Simulation summary

| formula | system | method | remark | result |
|---|---|---|---|---|
| one Ni atom on free-standing monolayer 1H-MoTe2 with one Mo vacancy | at the transition state for passing through | r2SCAN+rVV10 | - | normal distance to the central plane of the 2D layer 0.12 angstrom; Bader charge on the Ni atom 0.08 e; site-projected moment of Ni (Hirshfeld scheme) 0.15 μ_B; total magnetic moment 2 μ_B; shortest Ni–Te distance d_min 2.50 angstrom; deformation energy, E_def, of the 2D sheet 0.15 eV |
| one aluminum adatom on unsupported graphene with a 555–777 reconstructed divacancy | at its final position after adsorption | r2SCAN+rVV10 | this method missed its lab check | normal distance to the central plane of the 2D layer 2.07 angstrom |
| one Pt atom on a free-standing pristine HfS2 monolayer with the octahedral 1T structure | at the top of the penetration barrier | r2SCAN+rVV10 | - | normal distance to the central plane of the 2D layer 0.00 angstrom; Bader charge on the Pt atom -0.47 e; site-projected moment of Pt (Hirshfeld scheme) 0.00 μ_B; total magnetic moment 0 μ_B; shortest Pt–S distance d_min 2.34 angstrom; shortest Pt–Hf distance d_min 2.49 angstrom |
| single Ir atom on suspended h-BN monolayer with a tetravacancy centred on one N whose 6 edge atoms are substituted by O | at its final position after adsorption | r2SCAN+rVV10 | this method missed its lab check | normal distance to the central plane of the 2D layer 1.93 angstrom |
| one tin atom on an unsupported, defect-free monolayer of GaS | at its final position after adsorption | r2SCAN+rVV10 | this method missed its lab check | normal distance to the central plane of the 2D layer 4.88 angstrom |
| one Pt adatom on free-standing monolayer h-BN with a four-atom hole (one N and its three neighbours) whose 6 rim atoms each carry one H | at the top of the penetration barrier | r2SCAN+rVV10 | - | normal distance to the central plane of the 2D layer 0.13 angstrom; Bader charge on the Pt atom -0.16 e; site-projected moment of Pt (Hirshfeld scheme) 0.00 μ_B; total magnetic moment 0 μ_B; shortest Pt–N distance d_min 2.05 angstrom; deformation energy, E_def, of the 2D sheet 1.11 eV |
| Hf adatom on freestanding 1H-MoS2 (monolayer) with a triple S-column vacancy around one ring | at the top of the penetration barrier | r2SCAN+rVV10 | - | normal distance to the central plane of the 2D layer 0.00 angstrom; Bader charge on the Hf atom 1.17 e; site-projected moment of Hf (Hirshfeld scheme) 0.18 μ_B; total magnetic moment 2 μ_B; shortest Hf–Mo distance d_min 2.31 angstrom; shortest Hf–S distance d_min 2.69 angstrom |
| one Na atom on free-standing monolayer 1H-MoTe2 with two Te vacancies, one in each face and as close as they can be | where it lands | r2SCAN+rVV10 | this method missed its lab check | normal distance to the central plane of the 2D layer 2.87 angstrom |
| single Ta atom on freestanding 1H-phase MoTe2 monolayer with two Te vacancies on opposite faces at nearest sites | at the top of the penetration barrier | r2SCAN+rVV10 | - | normal distance to the central plane of the 2D layer 1.50 angstrom; Bader charge on the Ta atom 0.84 e; site-projected moment of Ta (Hirshfeld scheme) 0.02 μ_B; total magnetic moment 1 μ_B; shortest Ta–Mo distance d_min 2.44 angstrom; shortest Ta–Te distance d_min 2.75 angstrom |
| single Na atom on free-standing 1H-MoS2 monolayer with a double O_S substitution at one S column | at the top of the penetration barrier | r2SCAN+rVV10 | - | normal distance to the central plane of the 2D layer 0.00 angstrom; Bader charge on the Na atom 0.81 e; site-projected moment of Na (Hirshfeld scheme) 0.01 μ_B; total magnetic moment 1 μ_B; shortest Na–O distance d_min 2.07 angstrom; shortest Na–Mo distance d_min 2.33 angstrom |
| one In atom on a free-standing pristine SnS2 monolayer with the octahedral 1T structure | at its final position after adsorption | r2SCAN+rVV10 | this method missed its lab check | normal distance to the central plane of the 2D layer 3.51 angstrom |
| one Pd atom on free-standing pristine monolayer 1T-HfS2 | where it lands | r2SCAN+rVV10 | this method missed its lab check | normal distance to the central plane of the 2D layer 2.05 angstrom |
| one Ni atom on free-standing monolayer h-BN with a single B vacancy, at 2% biaxial tension | at the transition state for passing through | r2SCAN+rVV10 | - | normal distance to the central plane of the 2D layer 0.00 angstrom; Bader charge on the Ni atom 1.09 e; site-projected moment of Ni (Hirshfeld scheme) 0.75 μ_B; total magnetic moment 1 μ_B; shortest Ni–N distance d_min 1.71 angstrom; deformation energy, E_def, of the 2D sheet 0.77 eV |
| one Mn adatom on unsupported graphene with a four-atom hole (a C and its three first neighbours) whose 6 dangling bonds are each passivated by one H | at its final position after adsorption | r2SCAN+rVV10 | this method missed its lab check | normal distance to the central plane of the 2D layer 1.66 angstrom |
| one lead adatom on unsupported graphene with a 555–777 reconstructed divacancy | at its final position after adsorption | r2SCAN+rVV10 | this method missed its lab check | normal distance to the central plane of the 2D layer 2.24 angstrom |
| one In atom on free-standing monolayer 1H-TaS2 with one Ta vacancy | at the transition state for passing through | rev-vdW-DF2 | the highest hop lies on one face, not in the crossing | normal distance to the central plane of the 2D layer 3.36 angstrom; Bader charge on the In atom 0.73 e; site-projected moment of In (Hirshfeld scheme) 0.04 μ_B; total magnetic moment 0.28 μ_B; shortest In–S distance d_min 2.68 angstrom; deformation energy, E_def, of the 2D sheet 0.41 eV |
| single Zn atom on free-standing monolayer 1H-TaS2 with a single Ta vacancy | at the minimum-energy position | rev-vdW-DF2 | - | normal distance to the central plane of the 2D layer 1.42 angstrom; Bader charge on the Zn atom 0.80 e; site-projected moment of Zn (Hirshfeld scheme) 0.00 μ_B; total magnetic moment 0 μ_B; shortest Zn–S distance d_min 2.25 angstrom |
| one Ni atom on substrate-free graphene with a V_6 hole (one C6 ring removed) and one H attached to each of its 6 rim atoms | at its final position after adsorption | r2SCAN+rVV10 | this method missed its lab check | normal distance to the central plane of the 2D layer 1.41 angstrom |
| single Ir atom on freestanding 1T-SnS2 monolayer with two S vacancies at nearest sites on opposite faces | at its final position after adsorption | r2SCAN+rVV10 | this method missed its lab check | normal distance to the central plane of the 2D layer 0.79 angstrom |
| single In atom on suspended h-BN monolayer with a tetravacancy centred on one N whose 6 edge atoms are substituted by O | at its final position after adsorption | r2SCAN+rVV10 | this method missed its lab check | normal distance to the central plane of the 2D layer 2.24 angstrom |
| one Ag atom on a free-standing 1H-MoSe2 monolayer with an Se tetravacancy, two adjacent sites vacant in both the top and bottom faces | at its final position after adsorption | r2SCAN+rVV10 | this method missed its lab check | normal distance to the central plane of the 2D layer 2.23 angstrom |
| one hafnium atom on an unsupported, defect-free monolayer of GaSe | at the top of the penetration barrier | r2SCAN+rVV10 | the highest hop lies on one face, not in the crossing | normal distance to the central plane of the 2D layer 3.76 angstrom; Bader charge on the Hf atom 1.00 e; site-projected moment of Hf (Hirshfeld scheme) 1.96 μ_B; total magnetic moment 2 μ_B; shortest Hf–Se distance d_min 2.58 angstrom; shortest Hf–Ga distance d_min 2.96 angstrom |
| single Rh atom on free-standing monolayer 1H-MoSe2 with a single Mo vacancy | at the top of the penetration barrier | r2SCAN+rVV10 | - | normal distance to the central plane of the 2D layer 1.95 angstrom; Bader charge on the Rh atom 0.14 e; site-projected moment of Rh (Hirshfeld scheme) 0.40 μ_B; total magnetic moment 3 μ_B; shortest Rh–Se distance d_min 2.28 angstrom; deformation energy, E_def, of the 2D sheet 0.75 eV |
| lone Ru adatom on a suspended 1H-MoS2 sheet, one layer thick, strained 6% in biaxial tension, with two nearest S vacancies on opposite surfaces | at its final position after adsorption | r2SCAN+rVV10 | this method missed its lab check | normal distance to the central plane of the 2D layer 0.65 angstrom |